Computed values

Compound, Space group, experiment, Functional, Result
Cu2AlTe2I, #119, -, r2SCANh, formation energy per atom -0.42 eV per atom
SmIrAl4Si2, #123, -, GGA-PBE, formation energy per atom -0.58 eV per atom
FeO, #12, "FeO (cubic, Fm-3m): density 6 g/cm³ (298 K)", r2SCAN+U, density 5.74 g/cm3
NpNi, #227, -, r²SCAN, calculated electronic band gap 0.08 eV